transition-state theory on HSE06-D3(BJ)//r2SCAN+rVV10 predicts that the reaction SiMe(NMe2)3 → SiC7H21N3(H)* (in which the surface's O-H bond parts, with what it took from the surface in brackets; SiMe(NMe2)3 = tris(dimethylamino)(methyl)silane) on a-SiO2 slab with 4.1 surface OH per nm² (1.45 nm² cell, gas at 10 Pa) (remark: r2SCAN+rVV10 missed its lab check on sticking probabilities; one patch of a glass that a learned potential made; the adsorbed and transition states count from slightly different forms of the surface; the reference surface relaxed to a lower form; the slab has a lower form) has a Arrhenius activation energy of the reaction from the adsorbed state (250 °C) of 0.22 eV, a log10 of the rate constant of the reaction from the adsorbed state in s⁻¹ (250 °C) of 11.9 and a log10 of the forward rate per site in s⁻¹, ignoring the reverse reaction (250 °C) of 4.2.